Computed values

Compound; System; Functional; Remark; Result
InGaZnO₄ in the amorphous phase; "In atom (bonded to 6 O; to 5 O without the defect; 3.95 Å from the defect) at an O vacancy holding two H (charge 0; as two H on metals; the missing O was bonded to 1 Ga and 2 Zn; nearest metals Zn at 1.5 Å, Zn at 2.7 Å, Zn at 2.8 Å, Zn at 3.5 Å and Ga at 3.5 Å)"; DFT (r2SCAN); "such values missed their lab check, which had only other elements; a learned potential made the glass; the structure isn't a minimum in HSE06; includes a lasting rearrangement of the glass"; "quadrupole coupling constant C_Q of ¹¹⁵In -150 MHz; asymmetry parameter of the nuclear quadrupole interaction 0.04"
amorphous 3:1:1 indium-gallium-zinc oxide; "In atom (bonded to 6 O; 3.64 Å from the defect) at an O vacancy holding one H (charge +1; as H on metal; the missing O was bonded to 3 In and 1 Ga; nearest metals Ga at 1.7 Å, In at 2.3 Å, In at 2.6 Å, In at 2.7 Å and In at 3.3 Å)"; HSE06 on r2SCAN geometries; "such values missed their lab check, which had only other elements; a learned potential made the glass"; quadrupole coupling constant C_Q of ¹¹⁵In -190 MHz
amorphous In-Ga-Zn oxide (In:Ga:Zn = 2:1:1); "In atom (bonded to 5 O; 3.41 Å from the defect) at interstitial H (charge -1; as a hydroxyl; nearest metals Ga at 2.4 Å, Zn at 2.5 Å, In at 2.6 Å, Zn at 2.7 Å and Ga at 3.1 Å)"; HSE06 on r2SCAN geometries; "such values missed their lab check, which had only other elements; a learned potential made the glass; metals trap two of the electrons, and in HSE06 such forms are almost never as stable as charge +1; includes a lasting rearrangement of the glass"; quadrupole coupling constant C_Q of ¹¹⁵In -183 MHz
In₂O₃ in the amorphous phase; "In atom (bonded to 5 O; 3.95 Å from the defect) at an O vacancy holding one H (charge +1; as H on metal; the missing O was bonded to 3 In; nearest metals In at 2.1 Å, In at 2.3 Å, In at 3.1 Å, In at 3.7 Å and In at 3.9 Å)"; DFT (r2SCAN); "such values missed their lab check, which had only other elements; a learned potential made the glass; includes a lasting rearrangement of the glass"; "quadrupole coupling constant C_Q of ¹¹⁵In 144 MHz; asymmetry parameter of the nuclear quadrupole interaction 0.87"